Simulation summary

| Crystal | Symmetry | Case | Functional | Remark | Result |
|---|---|---|---|---|---|
| MgO | Fm-3m | Li on Mg's site next to Ti on Mg's site, in its lowest form at each charge | DFT-HSE06 | the supercell may bias an open shell's anisotropy; not checked against measurements | (dE_f/dε_∥)_min over orientations, (001) biaxial strain, tension positive, q = -1, E_F = E_VBM -67 meV/%; biaxial strain coefficient of the defect formation energy ((001) plane, tensile positive), highest value over all orientations, charge state -1, Fermi energy at the valence-band edge -31 meV/%; minimum ∂E_form/∂ε over orientations, uniaxial tension along [110] with lateral relaxation, charge state -1, Fermi level at E_v -32 meV/%; upper limit over orientations of the formation energy vs. tensile strain slope, uniaxial stress along [110], charge -1, Fermi energy at the valence band edge -12 meV/% |
| alpha-quartz SiO2 | P3221 | Au on Si's site, in its lowest form at each charge | DFT-HSE06 | the supercell may bias an open shell's anisotropy; depends on the cell's size; not checked against measurements | formation energy sensitivity to equibiaxial tensile strain in the (001) plane for the defect with charge 0, ∂E_form/∂ε -62 meV/%; strain derivative of the defect formation energy for uniaxial stress along [100] (tensile strain positive), charge state 0, minimum over defect orientations -62 meV/%; maximum ∂E_form/∂ε over orientations, uniaxial tension along [100] with lateral relaxation, charge state 0 30 meV/% |